r2SCAN+U gives FeAs₂O₆ in C2/m (at T = 600 K) a median mean free path of heat carriers of 17 nm, a thermal-conductivity-weighted median phonon group velocity of 3.8 km/s and a median phonon scattering time for heat-carrying modes of 4.2 ps. HSE06 gives Na₂Y₂B₂TeO₁₀ in P2₁/c an electronic part of the relative permittivity (εel) of 3.05, a RI of 1.75, a birefringence magnitude of 0.019, a reflectance R (hν < Eg) of 0.074 and an electronic contribution to the polarizability of 19.9 Å³ per formula unit.